InSb3Se3Te3 (space group Cm), atomically thin sheet, 2 layers by MACE-MPA-0+D3(BJ) (machine-learned potential) => cleavage energy 0.4 J m-2
epsilon-InSe, atomically thin sheet, 2 layers by LDA => cleavage energy 0.2 J m-2